Calculated properties

| Formula | Theory | Co-P distance in the transition state (breaking bond) [Å] | Magnitude of the transition state's imaginary frequency (rigid slab) [cm-1] | Net Bader charge on the adsorbate in the transition state [e] | Zero-point correction to the forward barrier [eV] |
|---|---|---|---|---|---|
| CoH(PF3)3* fragmentation step giving CoH(PF3)2* + PF3* on an Co(0001) slab | rev-vdW-DF2 | 2.62 | 67 | -0.59 | -0.03 |